{"formula": "Zn3GaB6PO12", "sg": "#160", "case": "conduction-band electrons", "xc": "HSE06+SOC", "Seebeck coefficient at 900 K and a carrier concentration of 1e+18 cm⁻³ [μV/K]": -585, "Seebeck coefficient at 900 K and a carrier concentration of 1e+19 cm⁻³ [μV/K]": -388, "Seebeck coefficient at 900 K and a carrier concentration of 1e+20 cm⁻³ [μV/K]": -204, "Seebeck coefficient at 900 K and a carrier concentration of 1e+21 cm⁻³ [μV/K]": -89}
{"formula": "Al5O3N3", "sg": "#25", "case": "conduction-band electrons", "xc": "HSE06+SOC", "Seebeck coefficient at 900 K and a carrier concentration of 1e+18 cm⁻³ [μV/K]": -600, "Seebeck coefficient at 900 K and a carrier concentration of 1e+19 cm⁻³ [μV/K]": -403, "Seebeck coefficient at 900 K and a carrier concentration of 1e+20 cm⁻³ [μV/K]": -221, "Seebeck coefficient at 900 K and a carrier concentration of 1e+21 cm⁻³ [μV/K]": -94}
{"formula": "Hg(OH)F", "sg": "P212121", "case": "electrons", "xc": "HSE06+SOC", "Seebeck coefficient at 900 K and a carrier concentration of 1e+18 cm⁻³ [μV/K]": -557, "Seebeck coefficient at 900 K and a carrier concentration of 1e+19 cm⁻³ [μV/K]": -360, "Seebeck coefficient at 900 K and a carrier concentration of 1e+20 cm⁻³ [μV/K]": -174}
{"formula": "Sr5Nb4O15", "sg": "#164", "case": "positive charge carriers (holes)", "xc": "HSE06+SOC", "Seebeck coefficient at 900 K and a carrier concentration of 1e+18 cm⁻³ [μV/K]": 805, "Seebeck coefficient at 900 K and a carrier concentration of 1e+19 cm⁻³ [μV/K]": 607, "Seebeck coefficient at 900 K and a carrier concentration of 1e+20 cm⁻³ [μV/K]": 410, "Seebeck coefficient at 900 K and a carrier concentration of 1e+21 cm⁻³ [μV/K]": 221}
{"formula": "CuGa2AsS2", "sg": "#119", "case": "conduction-band electrons", "xc": "r²SCAN+SOC", "remark": "The undoped crystal's own electrons and holes change the coefficient by 10 μV/K or more up to 10¹⁸ per cm³ at 600 K and up to 10¹⁹ at 900 K, and the second set's often at heavier doping and lower temperature too. Those values hang on the gap, and on giving electrons and holes the same relaxation time. r2SCAN usually makes a gap too narrow. HSE06 gives these bands a gap of 1.14 eV", "Seebeck coefficient at 900 K and a carrier concentration of 1e+18 cm⁻³ [μV/K]": -157, "Seebeck coefficient at 900 K and a carrier concentration of 1e+19 cm⁻³ [μV/K]": -189, "Seebeck coefficient at 900 K and a carrier concentration of 1e+20 cm⁻³ [μV/K]": -106}
{"formula": "K2Ba3Cu2Sb2S10", "sg": "#12", "case": "conduction-band electrons", "xc": "r²SCAN+SOC", "Seebeck coefficient at 900 K and a carrier concentration of 1e+18 cm⁻³ [μV/K]": -712, "Seebeck coefficient at 900 K and a carrier concentration of 1e+19 cm⁻³ [μV/K]": -517, "Seebeck coefficient at 900 K and a carrier concentration of 1e+20 cm⁻³ [μV/K]": -320, "Seebeck coefficient at 900 K and a carrier concentration of 1e+21 cm⁻³ [μV/K]": -130}
{"formula": "HfTiO4", "sg": "P2/c", "case": "holes", "xc": "HSE06+SOC", "Seebeck coefficient at 900 K and a carrier concentration of 1e+18 cm⁻³ [μV/K]": 861, "Seebeck coefficient at 900 K and a carrier concentration of 1e+19 cm⁻³ [μV/K]": 663, "Seebeck coefficient at 900 K and a carrier concentration of 1e+20 cm⁻³ [μV/K]": 466, "Seebeck coefficient at 900 K and a carrier concentration of 1e+21 cm⁻³ [μV/K]": 275}
{"formula": "Rb2LiAlBi2", "sg": "Ibam", "case": "holes", "xc": "HSE06+SOC", "Seebeck coefficient at 900 K and a carrier concentration of 1e+18 cm⁻³ [μV/K]": 124, "Seebeck coefficient at 900 K and a carrier concentration of 1e+19 cm⁻³ [μV/K]": 336, "Seebeck coefficient at 900 K and a carrier concentration of 1e+20 cm⁻³ [μV/K]": 165, "Seebeck coefficient at 900 K and a carrier concentration of 1e+21 cm⁻³ [μV/K]": 68}
{"formula": "diindium tritelluride (In2Te3)", "sg": "#9", "case": "conduction-band electrons", "xc": "HSE06+SOC", "Seebeck coefficient at 900 K and a carrier concentration of 1e+18 cm⁻³ [μV/K]": -491, "Seebeck coefficient at 900 K and a carrier concentration of 1e+19 cm⁻³ [μV/K]": -312, "Seebeck coefficient at 900 K and a carrier concentration of 1e+20 cm⁻³ [μV/K]": -204, "Seebeck coefficient at 900 K and a carrier concentration of 1e+21 cm⁻³ [μV/K]": -119}
{"formula": "monoclinic zirconium oxide", "case": "conduction-band electrons", "xc": "r²SCAN+SOC", "Seebeck coefficient at 900 K and a carrier concentration of 1e+18 cm⁻³ [μV/K]": -761, "Seebeck coefficient at 900 K and a carrier concentration of 1e+19 cm⁻³ [μV/K]": -563, "Seebeck coefficient at 900 K and a carrier concentration of 1e+20 cm⁻³ [μV/K]": -366, "Seebeck coefficient at 900 K and a carrier concentration of 1e+21 cm⁻³ [μV/K]": -179}
{"formula": "HIO3", "sg": "P212121", "case": "electrons", "xc": "HSE06+SOC", "Seebeck coefficient at 900 K and a carrier concentration of 1e+18 cm⁻³ [μV/K]": -684, "Seebeck coefficient at 900 K and a carrier concentration of 1e+19 cm⁻³ [μV/K]": -486, "Seebeck coefficient at 900 K and a carrier concentration of 1e+20 cm⁻³ [μV/K]": -291, "Seebeck coefficient at 900 K and a carrier concentration of 1e+21 cm⁻³ [μV/K]": -123}
{"formula": "CaLaAl3O7", "sg": "#4", "case": "positive charge carriers (holes)", "xc": "r²SCAN+SOC", "remark": "The holes are so heavy that they may hop rather than move in bands, which the calculation assumes", "Seebeck coefficient at 900 K and a carrier concentration of 1e+18 cm⁻³ [μV/K]": 835, "Seebeck coefficient at 900 K and a carrier concentration of 1e+19 cm⁻³ [μV/K]": 637, "Seebeck coefficient at 900 K and a carrier concentration of 1e+20 cm⁻³ [μV/K]": 439, "Seebeck coefficient at 900 K and a carrier concentration of 1e+21 cm⁻³ [μV/K]": 242}
{"formula": "monticellite (calcium magnesium orthosilicate)", "case": "positive charge carriers (holes)", "xc": "r²SCAN+SOC", "Seebeck coefficient at 900 K and a carrier concentration of 1e+18 cm⁻³ [μV/K]": 876, "Seebeck coefficient at 900 K and a carrier concentration of 1e+19 cm⁻³ [μV/K]": 678, "Seebeck coefficient at 900 K and a carrier concentration of 1e+20 cm⁻³ [μV/K]": 480, "Seebeck coefficient at 900 K and a carrier concentration of 1e+21 cm⁻³ [μV/K]": 283}
{"formula": "AgIn5Se4S4", "sg": "#111", "case": "positive charge carriers (holes)", "xc": "HSE06+SOC", "Seebeck coefficient at 900 K and a carrier concentration of 1e+18 cm⁻³ [μV/K]": 733, "Seebeck coefficient at 900 K and a carrier concentration of 1e+19 cm⁻³ [μV/K]": 550, "Seebeck coefficient at 900 K and a carrier concentration of 1e+20 cm⁻³ [μV/K]": 352, "Seebeck coefficient at 900 K and a carrier concentration of 1e+21 cm⁻³ [μV/K]": 152}
{"formula": "WMoSe4", "sg": "P-6m2", "case": "holes", "xc": "r²SCAN+SOC", "remark": "The undoped crystal's own electrons and holes change the coefficient by 10 μV/K or more up to 10¹⁸ per cm³ at 900 K, and the second set's often at heavier doping and lower temperature too. Those values hang on the gap, and on giving electrons and holes the same relaxation time. r2SCAN usually makes a gap too narrow. HSE06 gives these bands a gap of 1.27 eV", "Seebeck coefficient at 900 K and a carrier concentration of 1e+18 cm⁻³ [μV/K]": 390, "Seebeck coefficient at 900 K and a carrier concentration of 1e+19 cm⁻³ [μV/K]": 452, "Seebeck coefficient at 900 K and a carrier concentration of 1e+20 cm⁻³ [μV/K]": 261, "Seebeck coefficient at 900 K and a carrier concentration of 1e+21 cm⁻³ [μV/K]": 97}
{"formula": "MgZn2O3", "sg": "#9", "case": "positive charge carriers (holes)", "xc": "HSE06+SOC", "Seebeck coefficient at 900 K and a carrier concentration of 1e+18 cm⁻³ [μV/K]": 840, "Seebeck coefficient at 900 K and a carrier concentration of 1e+19 cm⁻³ [μV/K]": 642, "Seebeck coefficient at 900 K and a carrier concentration of 1e+20 cm⁻³ [μV/K]": 444, "Seebeck coefficient at 900 K and a carrier concentration of 1e+21 cm⁻³ [μV/K]": 249}
{"formula": "ZnC4O4·2H2O", "sg": "C2/c", "case": "electrons", "xc": "HSE06+SOC", "remark": "The electrons are so heavy that they may hop rather than move in bands, which the calculation assumes", "Seebeck coefficient at 900 K and a carrier concentration of 1e+18 cm⁻³ [μV/K]": -846, "Seebeck coefficient at 900 K and a carrier concentration of 1e+19 cm⁻³ [μV/K]": -648, "Seebeck coefficient at 900 K and a carrier concentration of 1e+20 cm⁻³ [μV/K]": -449, "Seebeck coefficient at 900 K and a carrier concentration of 1e+21 cm⁻³ [μV/K]": -248}
{"formula": "RhAsSe", "sg": "#198", "case": "positive charge carriers (holes)", "xc": "HSE06+SOC", "Seebeck coefficient at 900 K and a carrier concentration of 1e+18 cm⁻³ [μV/K]": 714, "Seebeck coefficient at 900 K and a carrier concentration of 1e+19 cm⁻³ [μV/K]": 517, "Seebeck coefficient at 900 K and a carrier concentration of 1e+20 cm⁻³ [μV/K]": 321, "Seebeck coefficient at 900 K and a carrier concentration of 1e+21 cm⁻³ [μV/K]": 141}
{"formula": "cubic lead magnesium tungstate", "case": "positive charge carriers (holes)", "xc": "HSE06+SOC", "Seebeck coefficient at 900 K and a carrier concentration of 1e+18 cm⁻³ [μV/K]": 652, "Seebeck coefficient at 900 K and a carrier concentration of 1e+19 cm⁻³ [μV/K]": 454, "Seebeck coefficient at 900 K and a carrier concentration of 1e+20 cm⁻³ [μV/K]": 260, "Seebeck coefficient at 900 K and a carrier concentration of 1e+21 cm⁻³ [μV/K]": 104}
{"formula": "antiperovskite Sr3SnO", "sg": "#221", "case": "conduction-band electrons", "xc": "r²SCAN+SOC", "remark": "The undoped crystal's own electrons and holes change the coefficient by 10 μV/K or more up to 10¹⁹ per cm³ at 300 K, up to 10¹⁹ at 600 K and up to 10²⁰ at 900 K, and the second set's often at heavier doping and lower temperature too. Those values, of which some even have their sign reversed, hang on the gap, and on giving electrons and holes the same relaxation time. r2SCAN usually makes a gap too narrow. HSE06 gives these bands no gap", "Seebeck coefficient at 900 K and a carrier concentration of 1e+18 cm⁻³ [μV/K]": 7, "Seebeck coefficient at 900 K and a carrier concentration of 1e+19 cm⁻³ [μV/K]": -30, "Seebeck coefficient at 900 K and a carrier concentration of 1e+20 cm⁻³ [μV/K]": -122}
{"formula": "YAlWO6", "sg": "#163", "case": "conduction-band electrons", "xc": "HSE06+SOC", "Seebeck coefficient at 900 K and a carrier concentration of 1e+18 cm⁻³ [μV/K]": -720, "Seebeck coefficient at 900 K and a carrier concentration of 1e+19 cm⁻³ [μV/K]": -522, "Seebeck coefficient at 900 K and a carrier concentration of 1e+20 cm⁻³ [μV/K]": -327, "Seebeck coefficient at 900 K and a carrier concentration of 1e+21 cm⁻³ [μV/K]": -153}
{"formula": "CaCu2O4", "sg": "#53", "case": "positive charge carriers (holes)", "xc": "r²SCAN+SOC", "remark": "The undoped crystal's own electrons and holes change the coefficient by 10 μV/K or more up to 10¹⁹ per cm³ at 900 K, and the second set's often at heavier doping and lower temperature too. Those values, of which some even have their sign reversed, hang on the gap, and on giving electrons and holes the same relaxation time. r2SCAN usually makes a gap too narrow. HSE06 gives these bands a gap of 2.52 eV", "Seebeck coefficient at 900 K and a carrier concentration of 1e+18 cm⁻³ [μV/K]": -110, "Seebeck coefficient at 900 K and a carrier concentration of 1e+19 cm⁻³ [μV/K]": 590, "Seebeck coefficient at 900 K and a carrier concentration of 1e+20 cm⁻³ [μV/K]": 457, "Seebeck coefficient at 900 K and a carrier concentration of 1e+21 cm⁻³ [μV/K]": 262}
{"formula": "pyrochlore Sc2Si2O7", "sg": "Fd-3m", "case": "electrons", "xc": "HSE06+SOC", "Seebeck coefficient at 900 K and a carrier concentration of 1e+18 cm⁻³ [μV/K]": -896, "Seebeck coefficient at 900 K and a carrier concentration of 1e+19 cm⁻³ [μV/K]": -698, "Seebeck coefficient at 900 K and a carrier concentration of 1e+20 cm⁻³ [μV/K]": -500, "Seebeck coefficient at 900 K and a carrier concentration of 1e+21 cm⁻³ [μV/K]": -303}
{"formula": "SrSnS2", "sg": "#8", "case": "positive charge carriers (holes)", "xc": "r²SCAN+SOC", "remark": "The undoped crystal's own electrons and holes change the coefficient by 10 μV/K or more up to 10¹⁸ per cm³ at 900 K, and the second set's often at heavier doping and lower temperature too. Those values hang on the gap, and on giving electrons and holes the same relaxation time. r2SCAN usually makes a gap too narrow. HSE06 gives these bands a gap of 0.82 eV", "Seebeck coefficient at 900 K and a carrier concentration of 1e+18 cm⁻³ [μV/K]": 283, "Seebeck coefficient at 900 K and a carrier concentration of 1e+19 cm⁻³ [μV/K]": 322, "Seebeck coefficient at 900 K and a carrier concentration of 1e+20 cm⁻³ [μV/K]": 167, "Seebeck coefficient at 900 K and a carrier concentration of 1e+21 cm⁻³ [μV/K]": 87}
{"formula": "C18H24CdN10O6", "sg": "P-1", "case": "electrons", "xc": "HSE06+SOC", "remark": "The electrons are so heavy that they may hop rather than move in bands, which the calculation assumes", "Seebeck coefficient at 900 K and a carrier concentration of 1e+18 cm⁻³ [μV/K]": -770, "Seebeck coefficient at 900 K and a carrier concentration of 1e+19 cm⁻³ [μV/K]": -572, "Seebeck coefficient at 900 K and a carrier concentration of 1e+20 cm⁻³ [μV/K]": -372, "Seebeck coefficient at 900 K and a carrier concentration of 1e+21 cm⁻³ [μV/K]": -164}
{"formula": "Sr6YAl(BO3)6", "sg": "#148", "case": "positive charge carriers (holes)", "xc": "r²SCAN+SOC", "remark": "The holes are so heavy that they may hop rather than move in bands, which the calculation assumes", "Seebeck coefficient at 900 K and a carrier concentration of 1e+18 cm⁻³ [μV/K]": 869, "Seebeck coefficient at 900 K and a carrier concentration of 1e+19 cm⁻³ [μV/K]": 670, "Seebeck coefficient at 900 K and a carrier concentration of 1e+20 cm⁻³ [μV/K]": 472, "Seebeck coefficient at 900 K and a carrier concentration of 1e+21 cm⁻³ [μV/K]": 273}
{"formula": "D022 tantalum trialuminide", "case": "conduction-band electrons", "xc": "r²SCAN+SOC", "remark": "The undoped crystal's own electrons and holes change the coefficient by 10 μV/K or more up to 10²¹ per cm³ at 300 K, up to 10²¹ at 600 K and up to 10²¹ at 900 K, and the second set's often at heavier doping and lower temperature too. Those values hang on the overlap, and on giving electrons and holes the same relaxation time. HSE06 gives these bands no gap", "Seebeck coefficient at 900 K and a carrier concentration of 1e+18 cm⁻³ [μV/K]": -7, "Seebeck coefficient at 900 K and a carrier concentration of 1e+19 cm⁻³ [μV/K]": -7, "Seebeck coefficient at 900 K and a carrier concentration of 1e+20 cm⁻³ [μV/K]": -12, "Seebeck coefficient at 900 K and a carrier concentration of 1e+21 cm⁻³ [μV/K]": -50}
{"formula": "CsTmS2", "sg": "#166", "case": "conduction-band electrons", "xc": "DFT-HSE06", "Seebeck coefficient at 900 K and a carrier concentration of 1e+18 cm⁻³ [μV/K]": -649, "Seebeck coefficient at 900 K and a carrier concentration of 1e+19 cm⁻³ [μV/K]": -451, "Seebeck coefficient at 900 K and a carrier concentration of 1e+20 cm⁻³ [μV/K]": -257, "Seebeck coefficient at 900 K and a carrier concentration of 1e+21 cm⁻³ [μV/K]": -96}
{"formula": "Ba3CrO6", "sg": "#36", "case": "positive charge carriers (holes)", "xc": "r²SCAN+SOC", "remark": "The undoped crystal's own electrons and holes change the coefficient by 10 μV/K or more up to 10¹⁸ per cm³ at 600 K and up to 10¹⁹ at 900 K, and the second set's often at heavier doping and lower temperature too. Those values hang on the gap, and on giving electrons and holes the same relaxation time. r2SCAN usually makes a gap too narrow. HSE06 gives these bands a gap of 1.86 eV", "Seebeck coefficient at 900 K and a carrier concentration of 1e+18 cm⁻³ [μV/K]": 498, "Seebeck coefficient at 900 K and a carrier concentration of 1e+19 cm⁻³ [μV/K]": 495, "Seebeck coefficient at 900 K and a carrier concentration of 1e+20 cm⁻³ [μV/K]": 347, "Seebeck coefficient at 900 K and a carrier concentration of 1e+21 cm⁻³ [μV/K]": 145}
{"formula": "LaGaOSe2", "sg": "#29", "case": "positive charge carriers (holes)", "xc": "r²SCAN+SOC", "Seebeck coefficient at 900 K and a carrier concentration of 1e+18 cm⁻³ [μV/K]": 639, "Seebeck coefficient at 900 K and a carrier concentration of 1e+19 cm⁻³ [μV/K]": 442, "Seebeck coefficient at 900 K and a carrier concentration of 1e+20 cm⁻³ [μV/K]": 256, "Seebeck coefficient at 900 K and a carrier concentration of 1e+21 cm⁻³ [μV/K]": 120}
{"formula": "Cu2HgGeSeS3", "sg": "Cm", "case": "electrons", "xc": "r²SCAN+SOC", "remark": "The undoped crystal's own electrons and holes change the coefficient by 10 μV/K or more up to 10¹⁸ per cm³ at 600 K and up to 10¹⁹ at 900 K, and the second set's often at heavier doping and lower temperature too. Those values hang on the gap, and on giving electrons and holes the same relaxation time. r2SCAN usually makes a gap too narrow. HSE06 gives these bands a gap of 0.95 eV", "Seebeck coefficient at 900 K and a carrier concentration of 1e+18 cm⁻³ [μV/K]": -101, "Seebeck coefficient at 900 K and a carrier concentration of 1e+19 cm⁻³ [μV/K]": -134, "Seebeck coefficient at 900 K and a carrier concentration of 1e+20 cm⁻³ [μV/K]": -120}
{"formula": "Ba3Sc2WO9", "sg": "#164", "case": "conduction-band electrons", "xc": "r²SCAN+SOC", "Seebeck coefficient at 900 K and a carrier concentration of 1e+18 cm⁻³ [μV/K]": -775, "Seebeck coefficient at 900 K and a carrier concentration of 1e+19 cm⁻³ [μV/K]": -576, "Seebeck coefficient at 900 K and a carrier concentration of 1e+20 cm⁻³ [μV/K]": -379, "Seebeck coefficient at 900 K and a carrier concentration of 1e+21 cm⁻³ [μV/K]": -183}